Computed values

Crystal  Space group  Functional  net magnetic moment μ [Bohr magnetons per atom]
PbBiNi2O6  R3  r2SCAN meta-GGA  0.1